Calculated properties

We ran r²SCAN+rVV10 on the reaction O-H* + GeH4 → O-GeH3* + H2 (first ligand exchange) on hydroxylated α-Al$_2$O$_3$(0001) with 15.3 bridging OH per nm² (lateral cell size 1.37 nm²) (remark: not checked against measurements) and found that its adsorption energy E$_{ads}$ of the reactant (negative = exothermic) is -0.28 eV, its energy of the separated products relative to the separated reactants is 0.04 eV, its overall reaction energy at the most favourable site found (isolated reactants → isolated products) is -0.18 eV, its reaction energy from isolated reactants to adsorbed products (before desorption) is -0.06 eV and its ΔE$_{des}$ (gaseous product) is 0.09 eV.
When the gas-phase protolysis NiCl2 + (CH3)2NNH2 → Ni(CH3N(CH3)NH)Cl + HCl is calculated with CCSD(T)//ωB97X-D3(BJ) (remark: the same calculation in ωB97M-V missed its lab check on transition metals' reaction enthalpies; a large T1 diagnostic; a ground state's spin is unsure), the enthalpy change from reactants to products at 298 K is 28.3 kJ mol⁻¹.